First-principles data

orthorhombic Ba2BiSb2 [Immm, no. 71], temperature: 700
functional: PET-MAD corrected by r2SCAN+rVV10, by heating in classical dynamics
temperature of its mean structure's first change of symmetry in dynamics under a potential corrected by DFT: 153 K